compound	symmetry	theory	result
C7H8BrNO2S	P21/c	r²SCAN+rVV10 shifted to the HSE06 gap	refractive index n for 589 nm light polarised at 23° to the c axis 1.64; refractive index at 589 nm for light polarized along b 1.81; principal refractive index at 589 nm (30° from a) 1.92
In4NaI5	I4/m	r²SCAN+rVV10 shifted to the HSE06 gap	n(E ⊥ c) at 589 nm 2.91; index of refraction for c-polarized light (589 nm) 3.12
Al2CaGeO6	C2/c	r²SCAN shifted to the HSE06 gap	principal refractive index at 589 nm (6° from a) 1.66; refractive index at 589 nm for light polarized along b 1.68; refractive index n for 589 nm light polarised almost normal to the a–b plane 1.73
Cs2RuNO5C2Cl3	P-1	r²SCAN shifted to the HSE06 gap	refractive index n for 589 nm light polarised at 43° to the c axis 1.72; refractive index at 589 nm nearly normal to the bc plane 1.75; real part of the refractive index at 589 nm with the electric field 41° off the b axis 2.07
CeNa2Cl6	R-3	r²SCAN+rVV10 shifted to the HSE06 gap	n(E ⊥ c) at 589 nm 1.85; index of refraction for c-polarized light (589 nm) 1.80
RbKSr2Bi2	P4mm	r²SCAN shifted to the HSE06 gap+SOC	n(E ⊥ c) at 589 nm 3.32; index of refraction for c-polarized light (589 nm) 3.14
PbLiKCl4	P21/m	r²SCAN shifted to the HSE06 gap+SOC	refractive index at 589 nm for light polarized along b 1.87; principal refractive index at 589 nm (30° from a) 1.93; refractive index n for 589 nm light polarised at 12° to the c axis 1.96
C8H8Cl2N4Pd	P-1	r²SCAN+rVV10 shifted to the HSE06 gap	principal refractive index at 589 nm (45° from a) 1.75; refractive index n for 589 nm light polarised at 21° to the c axis 1.96; RI at 589 nm (⊥ ac plane) 2.05
Cs2TeO4 (cesium tellurate)	Pnma	r²SCAN shifted to the HSE06 gap	refractive index along the a axis at 589 nm 1.71; refractive index at 589 nm for light polarized along b 1.69; index of refraction for c-polarized light (589 nm) 1.69
C14H13ClO4	P-1	r²SCAN+rVV10 shifted to the HSE06 gap	principal refractive index at 589 nm (52° from a) 1.63; principal refractive index at 589 nm (46° from a) 1.77; real part of the refractive index at 589 nm with the electric field 30° off the b axis 1.92
CeLi3S3	R-3	r²SCAN shifted to the HSE06 gap	n(E ⊥ c) at 589 nm 1.99; index of refraction for c-polarized light (589 nm) 2.00
C14H18O3	P21	r²SCAN+rVV10 shifted to the HSE06 gap	refractive index at 589 nm for light polarized along b 1.59; refractive index n for 589 nm light polarised almost normal to the a–b plane 1.75; principal refractive index at 589 nm (4° from a) 1.81